DFT results

| compound | space group | method | net moment [μB per atom] |
|---|---|---|---|
| HBO | R32 | r²SCAN | 0.00 |
| Li2(BF4)F | I41/amd, tetragonal | GGA-PBE | 0.00 |